Simulation summary

SrPd₂Ag₃ (P6/mmm, hexagonal) / the learned potential PET-MAD (at r2SCAN's structures) / residual pressure from a machine-learned potential at the DFT-optimized cell -0.3 GPa